PdPt3Te7Se (P1)
functional: DFT-PBEsol
energy of mixing from PdPt3Se8 and PdPt3Te8 in the R-3 structure: 4.363 meV/atom
Poisson's ratio (Hill average): 0.358
longitudinal speed of sound in a polycrystal: 3.876 km/s
transverse speed of sound in a polycrystal: 1.821 km/s
elastic Debye temperature: 214.0 K

PdPt3Te5Se3 (R3)
functional: DFT-r2SCAN
energy of mixing from PdPt3Se8 and PdPt3Te8 in the R-3 structure: 5.437 meV/atom
Poisson's ratio (Hill average): 0.370
longitudinal speed of sound in a polycrystal: 3.740 km/s
transverse speed of sound in a polycrystal: 1.699 km/s
elastic Debye temperature: 201.2 K